[GGA-PBEsol] low-cristobalite SiO2(101) (single-silanol coverage: 4.9 nm⁻²), band of the bend of OH bonded to Si and Ta (mixed with the Si-O stretch of OH bonded to Si and Ta; motion of the slab's own bonds; one mode per cell) at the reacting site before the step Ta-O-H* + HfCl4 → Ta-O-HfCl3* + HCl (earlier: TaCl5 binds at O-H and loses Cl as HCl, then H2O replaces the grafted group's Cl with OH, releasing HCl (four times)), 1.6 nm² cell (remark: not checked against measurements; rough, from few k-points): per-cell infrared absorption intensity summed over x and y in the surface plane = 9.9 km/mol